When a N atom occupying an O lattice site neighboring a Ta atom occupying a Hf lattice site (N_O–Ta_Hf) in monoclinic hafnium oxide [#14] (charge 0, on the O site with 4 Hf at 2.14 to 2.25 Å, atom: Ta with 1 N at 1.97 Å and 6 O at 1.98 to 2.23 Å, part of the defect) is calculated with PBEsol ΔSCF on r²SCAN geometries (remark: such values missed their lab check, which had only other elements; the frozen core may make Ta's shifts 10 to 20% too large), the Ta 4f BE shift referenced to the tantalum-on-hafnium defect with charge +1 is -0.83 eV.